Task: estimate the r2SCAN+rVV10 result for a rearranged form of amorphous Si3N4 with F and NH, after replacing 5.2 N per nm² by 3 F each (1.16 nm² cell) (remark: a rebuilt layer, which a real surface needn't reach; one patch of a glass that a learned potential made).
Answer: mean net Bader charge before modification, lifted surface Si atoms bonded to 2 added F atoms 3.23 e, Bader charge after modification (mean), lifted surface Si bonded to 2 added F 3.34 e, initial mean length of the Si–N back bonds that survive modification, for surface Si that ends up lifted and bonded to 2 added F 1.754 Å and ⟨d(Si–N)⟩ after modification (unbroken back bonds, lifted surface Si bound to 2 added F) 1.713 Å

Task: estimate the r2SCAN+rVV10 result for initially bare Ir(111), after adsorbing 23.6 F per nm² (0.76 nm² cell) (remark: a rebuilt layer, which a real surface needn't reach).
Answer: mean net Bader charge before modification, lifted surface Ir atoms bonded to 6 added F atoms -0.07 e and Bader charge after modification (mean), lifted surface Ir bonded to 6 added F 2.35 e

Task: estimate the r2SCAN+rVV10 result for F-covered InP(110) at a coverage of 5.4 F atoms/nm², starting from the clean surface (cell area 1.47 nm²) (remark: a rebuilt layer, which a real surface needn't reach).
Answer: mean QTAIM (Bader) atomic charge in the starting surface, surface In subsequently bonded to 2 added F 0.90 e, ⟨q_Bader⟩ after modification, surface In coordinated by 2 added F 1.30 e, mean d(In–P) of intact back bonds, pre-modification, surface In receiving 2 added F 2.544 Å and mean d(In–P) of intact back bonds, post-modification, surface In with 2 added F 2.515 Å

Q: What does r2SCAN+rVV10 give for initially bare wurtzite ZnO(10-10), after adsorbing 6.0 HF per nm² (1.34 nm² cell) (remark: a rebuilt layer, which a real surface needn't reach)?
A: The mean QTAIM (Bader) atomic charge in the starting surface, surface Zn subsequently bonded to 1 added F is 1.27 e, the ⟨q_Bader⟩ after modification, surface Zn coordinated by 1 added F is 1.34 e, the mean d(Zn–O) of intact back bonds, pre-modification, surface Zn receiving 1 added F is 1.946 Å and the mean d(Zn–O) of intact back bonds, post-modification, surface Zn with 1 added F is 1.958 Å.

Q: What does r2SCAN+rVV10 give for OH/H₂O-terminated GaN(0001) (3:1, one ligand on every top Ga) after HCl adsorption at 1.0 nm⁻² (cell area 1.05 nm²) (remark: the polar slab has an unscreened field; the starting surface has a lower form)?
A: The mean QTAIM (Bader) atomic charge in the starting surface, surface Ga subsequently bonded to 1 added Cl is 1.74 e, the ⟨q_Bader⟩ after modification, surface Ga coordinated by 1 added Cl is 1.66 e, the mean d(Ga–N) of intact back bonds, pre-modification, surface Ga receiving 1 added Cl is 1.945 Å and the mean d(Ga–N) of intact back bonds, post-modification, surface Ga with 1 added Cl is 1.940 Å.

Q: What does r2SCAN+rVV10 give for structurally rearranged OH-functionalized amorphous InGaZnO₄ that has adsorbed 3.4 HF molecules per square nanometer (cell area 1.16 nm²) (remark: a rebuilt layer, which a real surface needn't reach; one patch of a glass that a learned potential made)?
A: The mean QTAIM (Bader) atomic charge in the starting surface, surface In subsequently bonded to 1 added F is 1.96 e, the ⟨q_Bader⟩ after modification, surface In coordinated by 1 added F is 2.02 e, the mean d(In–O) of intact back bonds, pre-modification, surface In receiving 1 added F is 2.137 Å and the mean d(In–O) of intact back bonds, post-modification, surface In with 1 added F is 2.179 Å.

Task: estimate the r2SCAN+rVV10 result for initially bare Si0.5Ge0.5(100), with buckled dimers (p(2×2)), after adsorbing 1.6 HF per nm² (cell area 1.23 nm²) (remark: one random arrangement of the alloy).
Answer: mean QTAIM (Bader) atomic charge in the starting surface, surface Si subsequently bonded to 1 added F 0.11 e, ⟨q_Bader⟩ after modification, surface Si coordinated by 1 added F 1.10 e, mean back-bond length before the modification step for surface silicon that takes up 1 added F (only bonds to germanium and silicon that remain intact) 2.385 Å and modified-surface average length of uncleaved back bonds to germanium and silicon, for surface silicon bound to 1 of the introduced fluorine atoms 2.436 Å

Q: What does r2SCAN+rVV10 give for hydroxylated monoclinic HfO₂(001) with 7.6×10¹⁴ bridging OH/cm², after adsorbing 5.7×10¹⁴ HCl/cm² (cell area 1.05 nm²) (remark: a rebuilt layer, which a real surface needn't reach)?
A: The mean QTAIM (Bader) atomic charge in the starting surface, surface O subsequently bonded to 1 added H is -1.28 e, the ⟨q_Bader⟩ after modification, surface O coordinated by 1 added H is -1.28 e, the mean d(O–Hf) of intact back bonds, pre-modification, surface O receiving 1 added H is 2.014 Å and the mean d(O–Hf) of intact back bonds, post-modification, surface O with 1 added H is 2.117 Å.

Q: What does r2SCAN+rVV10 give for the clean Al(111) surface after uptake of 29.0 F atoms/nm² (cell area 0.83 nm²) (remark: a rebuilt layer, which a real surface needn't reach)?
A: The mean net Bader charge before modification, lifted surface Al atoms bonded to 6 added F atoms is 0.01 e, the Bader charge after modification (mean), lifted surface Al bonded to 6 added F is 2.64 e, the average length of the intact Al–Al back bonds before surface modification, for a lifted surface Al that binds 6 added F is 2.820 Å and the final (post-modification) average length of the surviving Al–Al back bonds of a lifted surface Al that has gained 6 F from the added atoms is 2.820 Å.

Q: What does r2SCAN+rVV10 give for structurally rearranged OH-functionalized amorphous SiO₂ that has adsorbed 2.8 HCl molecules per square nanometer (cell area 1.45 nm²) (remark: a rebuilt layer, which a real surface needn't reach; one patch of a glass that a learned potential made)?
A: The mean QTAIM (Bader) atomic charge in the starting surface, surface Si subsequently bonded to 1 added Cl is 3.35 e, the ⟨q_Bader⟩ after modification, surface Si coordinated by 1 added Cl is 3.29 e, the mean d(Si–O) of intact back bonds, pre-modification, surface Si receiving 1 added Cl is 1.633 Å and the mean d(Si–O) of intact back bonds, post-modification, surface Si with 1 added Cl is 1.621 Å.

Task: estimate the r2SCAN+rVV10 result for Cl-covered TiN(100) at a coverage of 16.8 Cl atoms/nm², starting from the clean surface (cell area 0.71 nm²) (remark: a rebuilt layer, which a real surface needn't reach; the slab may be too thin).
Answer: mean net Bader charge before modification, lifted surface Ti atoms bonded to 5 added Cl atoms 1.84 e and Bader charge after modification (mean), lifted surface Ti bonded to 5 added Cl 2.04 e

Task: estimate the r2SCAN+rVV10 result for fluorinated bixbyite In₂O₃(111), 3.4 bridging F nm⁻², after 0.6 O nm⁻² were each replaced by 2 F (cell area 1.78 nm²).
Answer: mean QTAIM (Bader) atomic charge in the starting surface, surface In subsequently bonded to 1 added F 1.94 e, ⟨q_Bader⟩ after modification, surface In coordinated by 1 added F 1.98 e, average length of intact back bonds to F and O before modification, for surface In that bonds to 1 added F 2.185 Å and mean interatomic distance along the retained back-bonds between surface In bound to 1 newly introduced F and its F and O neighbours, following modification 2.187 Å